Computed values

Compound & Symmetry & Theory & Bulk modulus [GPa] \\
\hline
Hf$_3$Nb$_5$N$_8$ & Fmm2 & MACE-MPA-0 (machine-learned potential) & 326 \\
Fe$_3$GaC & Pm$\bar{3}$m & PET-OMat-S (machine-learned potential) & 200 \\
SnHfSi2O8 & Cmmm & GGA-PBE & 229 \\
TiSiO$_4$ & F$\bar{4}$3m & r²SCAN & 122 \\